Crystal	Symmetry	System	Theory	Remark	Length of the shortest boron-nitrogen bond at the B core [angstrom]	d_max(B–N) at the B core [angstrom]	Shortest B-B bond length at the B core [angstrom]	max. B-B bond length, B core [angstrom]
boron nitride (BN)	F-43m	Frank partial bounding an extrinsic stacking fault, Burgers vector 1/3⟨111⟩, line along ⟨110⟩, fault plane (111), lowest core structure found, dipole array with cores 12 Å apart	r²SCAN	not checked against measurements; the cell has little or no gap, so it may not be converged	1.47	1.70	1.64	2.02